orthorhombic ordered Sc₄Se₂.₅S₀.₅ in Immm was studied in MACE-MPA-0 (machine-learned potential), where its E_form equals -1.4 eV/atom.